According to PBE0-D3(BJ)//ωB97X-D3(BJ), the gas-phase ligand exchange Pt(acac)2 + Si2H6 → PtH(acac) + CH3C(O)CHC(CH3)OSiH2SiH3 (acac: acetylacetonate) (remark: not checked against measurements) has a molar reaction enthalpy Δ_rH at T = 298 K of 134.0 kJ mol⁻¹. According to HSE06-D3(BJ)//r2SCAN+rVV10, the reaction Cl* + SiH3Me → H* + SiH2MeCl (SiH3Me = methylsilane) on Cl-covered Si0.5Ge0.5(100)-(2×1) in which both atoms of every dimer carry one Cl each (A = 1.22 nm² per cell) (remark: not checked against measurements; one random arrangement of the alloy) has a reaction energy before product desorption, relative to the separated reactants of -0.44 eV, a reaction energy to the fully separated products, referenced to the separated reactants of -0.30 eV and a ΔE_des (gaseous product) of 0.14 eV. According to HSE06-D3(BJ)//r2SCAN+rVV10, benzenethiol adsorbed on amorphous HfO2 with 6.7 OH/nm² (A = 1.19 nm² per cell) (remark: not checked against measurements; one patch of a glass that a learned potential made) has an energy of molecular adsorption, with negative values meaning bound of -1.26 eV. At the LAK on r2SCAN geometries level, a Zn atom (bonded to 4 O; 2.48 Å from the defect) at an O vacancy holding two H (charge +2; as one H on metal and a hydroxyl; the missing O was bonded to 2 Ga and 1 Zn; nearest metals Ga at 1.8 Å, Ga at 1.9 Å, Zn at 2.3 Å, Zn at 2.7 Å and Zn at 3.6 Å) in amorphous Ga-Zn-O with Ga:Zn = 1:2 (remark: such values missed their lab check; a learned potential made the glass; the sign means little, as η is near 1) shows a ⁶⁷Zn quadrupolar coupling constant C_Q of -19.6 MHz.